First-principles data

PBEsol gives HgIn4As4Te (space group R3m) a cell volume per atom of 29.4 Å3/atom.
LDA gives TiAg4Cu5 (space group P3m1) (remark: doubtful: it includes the strain energy of another functional's geometry) an E_form of 0.11 eV/atom.
WC gives tetragonal Fe4Ni5 (space group I4/mmm, #139) a DOS near E_F (about ±0.2 eV) of 1.043 states/eV per atom, a spin polarisation in the vicinity of the Fermi level of -70.76 % and a maximum atom-resolved spin moment of 2.701 Bohr magnetons.
PET-MAD-S 1.6 (machine-learned potential) gives trigonal AsCNbZr (space group P-3m1, #164) (P-3m1 order with 15% unlike pairs) a C44 of 145.8 GPa, a highest zone-center phonon frequency of the computed cell of 522.8 cm^-1, a configurational energy relative to the ordered P-3m1 structure containing 10% unlike pairs of 19.57 meV/atom, a Poisson's ratio (Hill) of 0.228, a speed of sound (longitudinal, polycrystalline) of 6.582 km/s and a polycrystalline shear wave velocity of 3.907 km/s.